Formula & Symmetry & System & Functional & Remark & Result & experiment \\
\hline
Ce$_3$EuErN$_5$ & C2/m, No. 12 & - & r²SCAN & 4f moments left out & net magnetic moment 0.84 μB/atom & - \\
Zn$_7$Be$_5$Si$_6$O$_{24}$ & P1, No. 1 & gap: HSE06, wavelength: 266, thickness: 500 & r2SCAN with independent particles and HSE06's gap, where absorption reaches 1 per μm & - & photon energy at which absorption reaches 1 per μm 6.09 eV & - \\
BaTi$_4$Cu$_2$ & P4/mmm, No. 123 & - & r²SCAN & the magnetic order is undecided & net magnetic moment 0.02 μB/atom & - \\
Th3BiSb3 & R3c & (02-21) surface & r2SCAN+rVV10 & may be polar & surface energy 1.15 J/m2 & - \\
BiInO$_3$ & Pnma, No. 62 & - & HSE06 & - & calculated band gap 3.69 eV & - \\
VF$_3$ & R-3c, No. 167 & - & r2SCAN+U & - & formation energy -3.19 eV/atom & formation enthalpy = -319 kcal/mol, or -3.46 eV/atom (298 K) \\
Fe$_4$Ge$_3$Si & R3, No. 146 & - & r²SCAN & - & net magnetic moment 0.00 μB/atom & - \\
MgB$_2$C$_2$ & Pnnm, No. 58 & - & r2SCANh & - & calculated least direct gap 2.64 eV; density 2.54 g/cm³; energy above competing phases -126 meV/atom & - \\
Cu$_3$ZrO$_4$ & P-1, No. 2 & - & r²SCAN & - & volume 11.4 Å³/atom & - \\
SrLa$_2$NiTe$_5$ & P1, No. 1 & - & r²SCAN & - & formation energy -1.41 eV/atom & - \\
MnV$_3$O$_6$ & P1, No. 1 & - & r2SCAN+U & - & formation energy -2.40 eV/atom & - \\
CuSc2GaO6 & Ibca & - & r2SCAN+U & - & volume 10.9 Å³/atom & - \\
Pr$_2$B$_4$O$_8$ICl & P-1, No. 2 & - & HSE06 & 4f levels left out & calculated band gap 3.82 eV & - \\
Sc3ZrCo3Pd4Sn4 & R3m & - & PBEsol & - & bulk modulus 135 GPa & - \\
Mn$_7$Pd$_9$(100) slab & I4/mmm, No. 139 & - & r²SCAN & - & surface energy 1.72 J/m2 & - \\
Sc$_2$Pt$_3$Si$_2$ & Pbam, No. 55 & - & revTPSS & - & density 10.98 g/cm³; states at Fermi level 0.17 per eV per atom & - \\
Ag$_2$TaSbO$_6$ & Pbca, No. 61 & - & r2SCAN+rVV10 & - & volume 12.7 Å³/atom & - \\
ZrNb3Mn8 & P-4m2 & - & r²SCAN & - & bulk modulus 98 GPa & - \\
K3Ta2TcO8F & Cmmm & - & HSE06 & - & calculated least direct gap 1.57 eV & - \\
IrSb2O5 & Pmmn & - & r2SCAN+rVV10 & - & net magnetic moment 0.00 μB/atom & - \\
LiCoBr$_2$F & C2/m, No. 12 & - & r2SCAN+U & the magnetic order is undecided & largest atomic moment 2.67 μB; magnetisation 0.07 T; lead of parallel spins over the best other order -1 meV per magnetic atom & - \\
C20H18O2N4 & P-1 & - & HSE06+D3 & - & calculated band gap 1.33 eV & - \\
orthorhombic I & Cmce, No. 64 & - & the RPA on formation and cohesion (on r2SCAN's orbitals) & - & cohesive energy by the RPA 1.18 eV per atom; formation energy by the RPA 0.00 eV per atom & cohesive energy = 1.11 eV per atom (0 K) \\
GdCu$_3$O$_3$ & R-3c, No. 167 & - & r²SCAN & - & volume 14.4 Å³/atom & - \\